{"formula": "monoclinic AuLaSe₂", "sg": "C2/m", "xc": "r2SCAN+D3(BJ)", "lowest zone-center optical phonon frequency (negative if imaginary) [cm-1]": 37.25, "average high-frequency dielectric constant": 7.349, "isotropically averaged refractive index n(λ → ∞)": 2.711}
{"formula": "hexagonal BaInPd", "sg": "P-6m2", "xc": "HSE", "lowest zone-center optical phonon frequency (negative if imaginary) [cm-1]": 59.87}
{"formula": "hexagonal CN₂O₂Y₂", "sg": "P6₃/mmc", "xc": "r²SCAN", "lowest zone-center optical phonon frequency (negative if imaginary) [cm-1]": 19.47, "directionally averaged lattice thermal conductivity κ_L at room temperature [W/m-K]": 8.499, "lattice thermal conductivity κ_⊥ (normal to c) at room temperature [W/m-K]": 10.44, "directionally averaged lattice thermal conductivity at room temperature without isotope scattering [W/m-K]": 8.501}
{"formula": "ZrRu2Sn", "sg": "Fm-3m", "case": "+1% biaxial strain in the (001) plane", "xc": "rev-vdW-DF2", "lowest zone-center optical phonon frequency (negative if imaginary) [cm-1]": 175.7}
{"formula": "rhombohedral ordered Rb₂Se₀.₅Te₀.₅", "sg": "R-3m", "case": "-1.2% isotropic strain within the (11-20) plane", "xc": "r²SCAN", "lowest zone-center optical phonon frequency (negative if imaginary) [cm-1]": 33.82, "average high-frequency dielectric constant": 3.170, "isotropically averaged refractive index n(λ → ∞)": 1.780}
{"formula": "blue gold (AuIn₂)", "xc": "CHGNet 0.3.0 (machine-learned potential)", "lowest zone-center optical phonon frequency (negative if imaginary) [cm-1]": 61.65}
{"formula": "orthorhombic Al₄As₃Bi", "sg": "Amm2", "xc": "r²SCAN", "lowest zone-center optical phonon frequency (negative if imaginary) [cm-1]": 46.49}
{"formula": "Ba5Se4Te", "sg": "I4/m", "xc": "GGA-PBEsol", "lowest zone-center optical phonon frequency (negative if imaginary) [cm-1]": 52.71, "average high-frequency dielectric constant": 5.672, "directionally averaged lattice thermal conductivity κ_L at room temperature [W/m-K]": 3.949, "lattice thermal conductivity κ_⊥ (normal to c) at room temperature [W/m-K]": 3.883, "c-axis lattice thermal conductivity at room temperature [W/m-K]": 4.080, "directionally averaged lattice thermal conductivity at room temperature without isotope scattering [W/m-K]": 3.997}
{"formula": "InCl", "sg": "P63/mmc", "xc": "vdW-DF3-opt1", "lowest zone-center optical phonon frequency (negative if imaginary) [cm-1]": -56.01}
{"formula": "trigonal AsBiO₆Sr", "sg": "P312", "case": "+1.2% isotropic strain within the (0001) plane", "xc": "GGA-PBEsol", "lowest zone-center optical phonon frequency (negative if imaginary) [cm-1]": 108.5}
{"formula": "tetragonal CdHg₂MgTe₄", "sg": "I-42m", "xc": "r²SCAN", "lowest zone-center optical phonon frequency (negative if imaginary) [cm-1]": 21.85}
{"formula": "Mg4AuSn", "sg": "I422", "xc": "HSE", "lowest zone-center optical phonon frequency (negative if imaginary) [cm-1]": 64.08}